DFT results

With PET-MAD-S 1.6 (machine-learned potential), we obtain for W4C3 (Cmmm) a GH of 180.8 GPa, a VRH Young's modulus of 463.5 GPa, a Poisson's ratio νH in the Hill approximation of 0.282, a vL (polycrystal) of 6.014 km/s, a transverse sound velocity vt of the polycrystalline aggregate of 3.314 km/s and an elastic Debye temperature θD of 492.7 K.